| Compound | Symmetry | Functional | Result | observed |
|---|---|---|---|---|
| CoNi2Cu4 | Imm2 | EAM (force field) | shear modulus (Hill average) 66.19 GPa; Young's modulus (Hill average) 171.2 GPa; Poisson's ratio (Hill average) 0.293; longitudinal speed of sound in a polycrystal 5.034 km/s; transverse speed of sound in a polycrystal 2.724 km/s; elastic Debye temperature 401.6 K | - |
| tetragonal HfWSe8 | P422 | MACE-MPA-0 (machine-learned potential) | shear modulus (Hill average) 30.07 GPa; Young's modulus (Hill average) 73.24 GPa; elastic constant C11 94.20 GPa; elastic constant C12 26.66 GPa; elastic constant C13 6.63 GPa; elastic constant C33 120.9 GPa | - |
| monoclinic FeCoSn2 | P21 | SevenNet-l3i5 (machine-learned potential) | shear modulus (Hill average) 34.85 GPa; Young's modulus (Hill average) 96.76 GPa; Poisson's ratio (Hill average) 0.388; longitudinal speed of sound in a polycrystal 4.604 km/s; transverse speed of sound in a polycrystal 1.967 km/s; elastic Debye temperature 261.4 K | - |
| cubic CoSb2 | Pa-3 | MACE-MPA-0 (machine-learned potential) | shear modulus (Hill average) 37.70 GPa; Young's modulus (Hill average) 100.3 GPa; energy relative to the Pnnm structure 103.8 meV/atom; Poisson's ratio (Hill average) 0.331; longitudinal speed of sound in a polycrystal 4.242 km/s; transverse speed of sound in a polycrystal 2.134 km/s | - |
| cubic SrSnO3 | Pm-3m | DFT-PBEsol | shear modulus (Hill average) 93.97 GPa; Young's modulus (Hill average) 234.9 GPa; elastic constant C11 306.6 GPa; elastic constant C12 81.75 GPa; elastic constant C44 83.34 GPa | - |
| tetragonal ordered Sn0.125Si0.875 | I-42m | GFN1-xTB (tight binding) | shear modulus (Hill average) 41.75 GPa; Young's modulus (Hill average) 107.8 GPa; elastic constant C11 126.7 GPa; elastic constant C12 65.88 GPa; elastic constant C13 65.95 GPa; elastic constant C33 124.8 GPa | - |
| tetragonal Pt8Ga2Te | P4/mmm | SevenNet-0 (machine-learned potential) | shear modulus (Hill average) 26.74 GPa; Young's modulus (Hill average) 76.05 GPa; elastic constant C11 207.8 GPa; elastic constant C12 152.8 GPa; elastic constant C13 139.6 GPa; elastic constant C33 193.4 GPa | - |
| Na2O | Pn-3m | PET-OMAD-S+D3(BJ) (machine-learned potential) | shear modulus (Hill average) 16.82 GPa; Young's modulus (Hill average) 43.58 GPa; elastic constant C11 41.54 GPa; elastic constant C12 32.57 GPa; elastic constant C44 37.22 GPa; Poisson's ratio (Hill average) 0.296 | - |
| CaF2 | Fm-3m | DFT-PBEsol | shear modulus (Hill average) 42.21 GPa; Young's modulus (Hill average) 109.0 GPa; elastic constant C11 166.8 GPa; elastic constant C12 47.05 GPa; elastic constant C44 33.30 GPa | shear modulus 41.8 GPa (fluorite, isotropic polycrystalline average), Young's modulus 110 GPa (295.5 K, Hill average of single-crystal constants), C11 164.4 GPa (single crystal, 293 K, ultrasonic), C12 43.98 GPa (single crystal, 298 K), C44 33.8 GPa (fluorite, single crystal, 295.5 K, adiabatic) |
| hexagonal TaMoN2 | P-6m2 | PET-OMAD-S (machine-learned potential) | shear modulus (Hill average) 173.8 GPa; Young's modulus (Hill average) 443.7 GPa; elastic constant C11 543.1 GPa; elastic constant C12 198.3 GPa; elastic constant C13 210.0 GPa; elastic constant C33 674.4 GPa | - |
| hexagonal Ta3Co3Ge2Si | P-6 | SevenNet-0 (machine-learned potential) | shear modulus (Hill average) 41.88 GPa; Young's modulus (Hill average) 116.8 GPa; elastic constant C11 223.3 GPa; elastic constant C12 153.2 GPa; elastic constant C13 168.4 GPa; elastic constant C33 234.8 GPa | - |
| tetragonal Ga3P2As | I-4m2 | DFT-PBEsol | shear modulus (Hill average) 49.63 GPa; Young's modulus (Hill average) 123.3 GPa; elastic constant C11 155.4 GPa; elastic constant C12 27.85 GPa; elastic constant C13 56.61 GPa | - |